Computed values

breaking of the silicon–silicon bond in SiF3-SiH3 (a molecular model of silicon) by the F⁻ anion with the NH4⁺ cation in water, 3 further explicit waters, etchant at 1 mol/L, its parts already together, associative path by ωB97M-V/SMD//B3LYP-D4 (remark: this method missed its lab check) -> maximum Gibbs energy rise from the reactants or any minimum to a later transition state at 25 °C 81.6 kJ mol⁻¹, log10(k_Eyring/s⁻¹) per bond at 25 °C with 1 mol/L pre-associated etchant -1.5